Task: estimate the r²SCAN result for Te segregated at the Σ5 (310)[001] symmetric tilt grain boundary in fcc Cu (substituting on the most open Cu site, one solute atom per 0.81 nm²) (remark: this method missed its lab check).
Answer: segregation energy from substitutional solution in bulk copper (negative when the solute is bound) -1.16 eV